Computed values

Calculations on C_Si + H near the 4H-SiC/SiO₂ interface (polar faces) (distance from interface 2 3.8 Å, within 4H-SiC, (000-1) C-face in contact with SiO₂) with r2SCAN meta-GGA (remark: one site in one model; its depth differs with its charge; the passivant doesn't stay bonded at the defect; not checked against measurements) yield a binding energy Eb referenced to an isolated H atom, positive for a bound state, with the defect charge unchanged at +1 of 3.54 eV.
Calculations on C_O with added H near the a-SiO₂/a-InGaZnO₄ interface (d_int = 1.2 Å (in a-SiO₂, from interface #1)) with HISS (remark: one site in one model; includes a wider rearrangement of the stack; an unsure charge correction; its depth differs with its charge; the passivant doesn't stay bonded at the defect; not checked against measurements) yield a H binding energy with EF at the valence band edge of a-InGaZnO₄ (free-atom reference, positive = bound) of 5.53 eV.
Calculations on a dangling bond on a Si atom bonded to three N, with H added, near the interface of Si₃N₄ on the polar orientations of GaN (interface 2, GaN (000-1) (N face)/amorphous Si₃N₄, d = 1.0 Å into the Si₃N₄) with HSE06 hybrid DFT (remark: one site in one model; a lower structure may be missing; not checked against measurements) yield a H binding energy Eb (free-atom reference, positive if bound, EF at the GaN CBM) of 3.95 eV.
With HISS, we obtain for N_O with added H near the a-Al₂O₃/a-InGa₃Zn₂O₈ interface (d_int = 6.3 Å (in a-InGa₃Zn₂O₈, from interface #1)) (remark: one site in one model; includes a wider rearrangement of the stack; its depth differs with its charge; not checked against measurements) a binding energy Eb referenced to an isolated H atom, positive for a bound state, with the defect charge unchanged at +2 of 3.79 eV.
Calculations on C_O with added H near the a-HfO₂/a-InGaZnO₄ interface (d_int = 6.1 Å (in a-InGaZnO₄, from interface #1)) with HISS (remark: one site in one model; includes a wider rearrangement of the stack; an unsure charge correction; the passivant doesn't stay bonded at the defect; its depth differs with its charge; not checked against measurements) yield a H binding energy with EF at the valence band edge of a-InGaZnO₄ (free-atom reference, positive = bound) of 5.86 eV, an energy required to remove the H atom to a free atom, with the Fermi level at midgap of amorphous InGaZnO₄ of 4.09 eV and a detachment energy of hydrogen as a free atom when the Fermi level lies at the conduction band edge of amorphous InGaZnO₄ of 2.31 eV.
Calculations on an O vacancy with added H near the interface of amorphous La2O3 on amorphous SiO2 (1.8 Å into the amorphous La2O3 from interface 1) with HISS (remark: one site in one model; a nearby site is lower; a lower state of another sort isn't counted; not checked against measurements) yield a binding energy Eb referenced to an isolated H atom, positive for a bound state, with the defect charge unchanged at +1 of 3.60 eV.
Calculations on a dangling bond on a Si atom bonded to three N, with H added, near the interface of Si₃N₄ on the polar orientations of Al₀.₂₅Ga₀.₇₅N (interface 2, Al₀.₂₅Ga₀.₇₅N (000-1) (N face)/amorphous Si₃N₄, d = 5.1 Å into the Si₃N₄) with HISS (remark: one site in one model; a lower structure may be missing; a form with H as a separate proton is probably lower; not checked against measurements) yield a binding energy Eb referenced to an isolated H atom, positive for a bound state, with the defect charge unchanged at 0 of 4.10 eV and a hydrogen binding energy referenced to the free atom (Fermi energy at the Al₀.₂₅Ga₀.₇₅N valence-band maximum, positive if favourable) of 1.89 eV.